| crystal | symmetry | case | functional | remark | result |
|---|---|---|---|---|---|
| K3MnH5 | I4/mcm, No. 140 | neutral Mn self-interstitial (Mn_i), 36-site supercell, all Δμ = 0 relative to the elemental phases | DFT (PBEsol) | not the ground state | E$_{form}$ 1.7 eV |
| CrPt$_{5}$ | Cmmm | (010) surface, 5.8 Å thick film | r2SCAN meta-GGA | - | electronic density of states near the Fermi level (within about 0.2 eV) 1.092 states/eV per atom; electron spin polarization in an energy window around E$_{F}$ 25.02 %; maximum spin magnetic moment on a single atom 3.056 μB |